Calculated properties

Formula  Space group  Method  Remark  Spin-summed Fermi surface area [Å⁻²]  Fermi velocity averaged over the Fermi surface [×10⁵ m/s]  Electronic density of states at the Fermi energy, N(E_F) [states/(eV atom)]
Rh  Fm-3m  TASK  not checked against measurements  96.3  7.27  1.20